Calculated properties

Within DD-RSH-CAM, Bi on Te's site in rhombohedral Sb2Te3 (R-3m) (on the 6c site with 3 Sb neighbours at a mean 3.00 Å) is found to have a distance between Bi and its nearest neighbor Sb in the -1 charge state of 3.02 Å and an off-center distance of the Bi dopant, charge state -1 of 0.36 Å.